Computed values

formula  symmetry  system  method  remark  result
B-Ta2O5  C2/c  Y on Ta's site  hybrid DFT (HSE06)  -  distance from the Y atom to its nearest neighbour, O (charge 0) 2.08 Å; displacement of the Y atom from the lattice site (charge 0) 0.34 Å; distance from the Y atom to its nearest neighbour, O (charge -1) 2.11 Å; displacement of the Y atom from the lattice site (charge -1) 0.16 Å; distance from the Y atom to its nearest neighbour, O (charge -2) 2.09 Å; displacement of the Y atom from the lattice site (charge -2) 0.09 Å
bixbyite In2O3  -  yttrium atom occupying an indium lattice site, on the 24d site with 6 O neighbours at a mean 2.19 Å  hybrid DFT (HSE06)  this charge state isn't settled  distance from the Y atom to its nearest neighbour, O (charge +2) 2.18 Å; displacement of the Y atom from the lattice site (charge +2) 0.20 Å; distance from the Y atom to its nearest neighbour, O (charge 0) 2.19 Å; displacement of the Y atom from the lattice site (charge 0) 0.01 Å
o-HfO2  Pca2_1  yttrium atom occupying a hafnium lattice site  DD-RSH-CAM  -  distance from the Y atom to its nearest neighbour, O (charge +1) 2.11 Å; displacement of the Y atom from the lattice site (charge +1) 0.25 Å; distance from the Y atom to its nearest neighbour, O (charge -1) 2.15 Å; displacement of the Y atom from the lattice site (charge -1) 0.05 Å
α-Al2O3  R-3c  Y on Al's site  hybrid DFT (HSE06)  -  distance from the Y atom to its nearest neighbour, O (charge +1) 2.05 Å; displacement of the Y atom from the lattice site (charge +1) 0.34 Å; distance from the Y atom to its nearest neighbour, O (charge 0) 2.05 Å; displacement of the Y atom from the lattice site (charge 0) 0.31 Å